When a neutral Co vacancy in VCo2Al (Fm-3m) (32-atom cell) is calculated with r2SCAN, the electronic density of states near the Fermi level (within about 0.4 eV) is 0.432 states/eV per atom, the total magnetization of the cell is 13 Bohr magnetons and the largest on-site spin moment is 1.220 Bohr magnetons.
When Pd2Si (P-62m) is calculated with rev-vdW-DF2, the electronic density of states near the Fermi level (within about 0.4 eV) is 0.213 states/eV per atom.
We ran PBEsol on C₃HfN₃Nb₃Ti₂ (No. 8) and found that its electronic density of states near the Fermi level (within about 0.4 eV) is 0.322 states/eV per atom.
We ran LDA on Mo₃P₅TaW (No. 156) and found that its electronic density of states near the Fermi level (within about 0.4 eV) is 0.413 states/eV per atom.
We ran PBEsol on V_Co⁰ (site 2 of 3) in Al₉Co₇ (No. 221) (cell size N_atoms = 32) and found that its electronic density of states near the Fermi level (within about 0.4 eV) is 0.542 states/eV per atom, its spin polarization near EF is 4.70 %, its total magnetization of the cell is 1.48 Bohr magnetons and its largest on-site spin moment is 0.251 Bohr magnetons.
We ran r2SCAN on V_Ni⁰ in Al₂Ni (No. 164) (cell size N_atoms = 27) and found that its electronic density of states near the Fermi level (within about 0.4 eV) is 0.434 states/eV per atom.
When V_Sb⁰ in Al₄Bi₂PSb (No. 156) (cell size N_atoms = 32) is calculated with r2SCAN, the electronic density of states near the Fermi level (within about 0.4 eV) is 0.210 states/eV per atom.
When Ba₂NbO₆Ti (No. 123) is calculated with optB88-vdW, the electronic density of states near the Fermi level (within about 0.4 eV) is 0.210 states/eV per atom.